DFT results

monoclinic Li11FeW7O28 (lithium iron tungsten oxide) [Cm] by r2SCAN+U => calculated band-gap energy 2.74 eV